Simulation summary

| compound | system | method | remark | bond dissociation energy at 0 K [eV] |
|---|---|---|---|---|
| gas-phase dissociation GeMe2F2 → GeMeF2 + CH3 | - | PBE0-D3(BJ)//ωB97X-D3(BJ) | not checked against measurements | 3.41 |
| gas-phase dissociation NEtMe → CH3NCHCH3 + H | parent molecule: ethylmethylaminyl radical | PBE0-D3(BJ)//ωB97X-D3(BJ) | not checked against measurements | 1.35 |
| gas-phase dissociation Hf(NMe2)2(OMe) → Hf(NMe2)2 + OCH3 | - | B2GP-PLYP-D3(BJ)//ωB97X-D3(BJ) | not checked against measurements | 5.00 |
| gas-phase dissociation GeMe3(tBu) → GeMe2(tBu) + CH3 | - | B2GP-PLYP-D3(BJ)//ωB97X-D3(BJ) | not checked against measurements | 3.39 |